Computed values

Calculations on the reaction MoCp2H2 → C10H11Mo* + H* (by C-H scission; MoCp2H2 = bis(cyclopentadienyl)dihydridomolybdenum) at a full inhibitor layer of acetic acid (bound by AcOH → C2H3O2* + ½ H2; 7.4 per nm²) on clean (110) surface of tungsten (1.48 nm² cell, gas at 10 Pa) with transition-state theory on optB88-vdW//r²SCAN+rVV10 (remark: not checked against measurements; from a constrained structure, not a true saddle; the final products' energy is unknown; with estimated vibrations) yield a log10 of the net rate per site in s⁻¹ at 150 °C, ignoring competing reactions of -87.8, a log10 of the net rate per site in s⁻¹ at 250 °C, ignoring competing reactions of -71.2 and a log10 of the net rate per site in s⁻¹ at 350 °C, ignoring competing reactions of -59.9.